First-principles data

r2SCAN predicts that HfV<sub>8</sub>W<sub>3</sub> in P3m1 has a rigidity modulus of 83.2 GPa, a Young's modulus (Y) of 222 GPa, a negative ratio of transverse to axial strain of 0.33, a volumetric mass density of 10.8 g/cm^3, a bulk modulus under hydrostatic loading of 222 GPa and a universal anisotropy of 0.07.